According to TM, the (010) face of Sn2BiSbTe5 [Cm] (6.2 Å thick layer) has an electron affinity of 3.59 eV.